Simulation summary

Crystal  Symmetry  Case  Method  Remark  Result
monoclinic HfO2  -  H_{i}-N_{i} complex, charge +2, C1 symmetry, atom: the defect's H, with 1 N and 2 Hf as neighbours  r²SCAN  the structure may be metastable in r2SCAN  H···O distance to the nearest acceptor that the N–H bond points toward 2.04 Å; D···A distance (N–H···O, nearest acceptor faced by the bond) 2.41 Å; angle at H between the donor N and the nearest acceptor (O) that the N-H group faces 98 degrees
bixbyite In2O3  No. 206  H_{i}-O_{i} complex, charge -1, C3 symmetry, atom: the defect's H, with 1 O as neighbours  r²SCAN  -  H···O distance to the nearest acceptor that the O–H bond points toward 2.35 Å; D···A distance (O–H···O, nearest acceptor faced by the bond) 2.94 Å; θ(O-H...O) to the closest acceptor in front of the O-H bond 120 degrees
α-Al2O3  No. 167  N_{O}-H_{i} complex, q = 0, point group C1  r²SCAN  -  H···O distance from the defect H atom to the nearest acceptor it points toward 1.869 Å; bond length r(N–H) in the defect centre 1.020 Å; total spin magnetic moment 0 μB
monoclinic ZrO2  P21/c  N on O's site next to interstitial H, charge 0, at a 3-fold site of O, C1 symmetry  r²SCAN  -  H···O distance from the defect H atom to the nearest acceptor it points toward 2.149 Å; bond length r(N–H) in the defect centre 1.024 Å; total spin magnetic moment 0 μB
α-quartz SiO2  No. 154  H_{i}-O_{i} complex, charge +1, C1 symmetry, atom: the defect's H, with 1 O as neighbours  r²SCAN  -  H···O distance to the nearest acceptor that the O–H bond points toward 1.63 Å; D···A distance (O–H···O, nearest acceptor faced by the bond) 2.57 Å; θ(O-H...O) to the closest acceptor in front of the O-H bond 155 degrees
ordered Hf0.5Zr0.5O2  No. 7  H_{i}-O_{i} complex, orthorhombic (polar), (001) planes occupied alternately by Hf and Zr, defect charge -1, O site with CN = 3, C1 local symmetry  RPBE at r2SCAN's lattice  further local modes may be missing  H···O distance from the defect H atom to the nearest acceptor it points toward 1.574 Å; bond length r(O–H) in the defect centre 0.996 Å